Simulation summary

non-crystalline SiO2 with 4.1 surface OH groups per square nanometer, reaction [C2H3O2]* + HfCpCl3 → Cl* + [C2H3O2]Hf(C5H5)Cl2 (HfCpCl3 = trichloro(cyclopentadienyl)hafnium) at a full inhibitor layer of acetic acid (bound by AcOH + OH* → C2H3O2* + H2O; 3.4 per nm²), less one molecule per cell,, cell footprint 1.45 nm² by r2SCAN+rVV10 (remark: an unconfirmed saddle; one patch of a glass that a learned potential made; the slab has a lower form) => net Bader charge of the reacting Si atom at the TS 3.30 e, net Bader charge of the reacting O atom at the TS -1.41 e, net Bader charge of the reacting Hf atom at the TS 2.40 e, net Bader charge of the reacting Cl atom at the TS -0.67 e